Computed values

With HISS, we obtain for interstitial O in amorphous In-Zn oxide (In:Zn = 2:1) (at a site where it rests at charge 0 as a peroxide ion, with O bonded to In at 2.26 Å, In at 2.31 Å, In at 2.34 Å, and O bonded to In at 2.22 Å, In at 2.33 Å, Zn at 2.47 Å) (remark: a learned potential made the glass; not checked against measurements, and a related check on crystals missed; a single hole may be bound too weakly; one site in one model) a transition level below conduction band (0/-1) of 0.50 eV, a transition level below conduction band (-1/-2) of 1.63 eV, a transition level above valence band (0/-1) of 2.35 eV and a transition level above valence band (-1/-2) of 1.22 eV.